DFT results

Within DFT-r2SCAN, yttrium manganese silicide (Y$_{2}$MnSi$_{2}$) (space group C2/m) is found to have a net magnetization of 0.00 Bohr magnetons per atom. Within DFT-r2SCAN, Si2O3Cl2 (space group I213) is found to have a formation enthalpy of -2.44 eV atom⁻¹. Within DFT-r2SCAN, iron cobalt silicide (Fe$_{2}$CoSi) (space group R-3m) is found to have a formation enthalpy of -0.31 eV atom⁻¹. Within DFT-PBE, double perovskite Ca$_{2}$FeO$_{6}$Os is found to have a formation enthalpy of -1.94 eV atom⁻¹. Within DFT-PBE, ZrVW$_{8}$ intermetallic (space group P4/n) is found to have a formation enthalpy of 0.01 eV atom⁻¹. ordered Mg$_{0.25}$Zn$_{0.75}$Te (space group P-43m) was studied in DD-r2SCANH with spin-orbit coupling, where its DD-r²SCANH direct–fundamental gap difference E$_{g}$,dir − E$_{g}$ equals 0.00 eV. Within HSEsol, barium cadmium sulfide (Ba$_{3}$CdS$_{4}$) (space group I-43m) is found to have a formation enthalpy of -1.84 eV atom⁻¹. Within DFT-HSE06, CdO$_{4}$Se (space group Cmcm) is found to have a calculated electronic band gap of 3.96 eV. AuBBaO$_{3}$ (space group P2$_{1}$/m) was studied in DFT-r2SCAN, where its mass density equals 6.86 g/cm³, its E$_{hull}$ (compound itself excluded from the hull) equals 20 meV/atom and its cohesive energy equals 5.60 eV atom⁻¹. Within r2SCAN+rVV10, Rb2AgTaTe4 (space group Fddd) is found to have a volume per atom of 37.5 Å³/atom. O$_{4}$SiVZn (space group Imma) was studied in DFT-r2SCAN, where its net magnetization equals 0.00 Bohr magnetons per atom. strontium osmium oxide (SrOs$_{2}$O$_{7}$) (space group Cmcm) was studied in DFT-r2SCAN, where its mass density equals 7.80 g/cm³, its E$_{hull}$ (compound itself excluded from the hull) equals 145 meV/atom, its cohesive energy equals 5.23 eV atom⁻¹ and its DOS at the Fermi level equals 0.21 per eV per atom. LiCrO2 (space group Cmc21) was studied in DFT-r2SCAN, where its mass density equals 4.26 g/cm³, its E$_{hull}$ (compound itself excluded from the hull) equals 32 meV/atom and its cohesive energy equals 5.08 eV atom⁻¹. Within G0W0@r2SCAN, CsMgBr3 (space group P63/mmc) is found to have a minimum direct band gap E$_{g}$ (G0W0 on r2SCAN) of 7.04 eV and an E$_{g}$,dir − E$_{g}$ (G0W0 on r2SCAN) of 0.00 eV. Within DFT-r2SCAN, NbNi2 (space group Fd-3m) is found to have a volume per atom of 12.8 Å³/atom. T2-phase B$_{2}$GeTa$_{5}$ was studied in DFT-r2SCAN, where its net magnetization equals 0.00 Bohr magnetons per atom.